Computed values

Formula	Symmetry	Functional	V/N [Å^3/atom]
orthorhombic InSbS3	#62	r2SCAN+D3(BJ)-ATM	23.8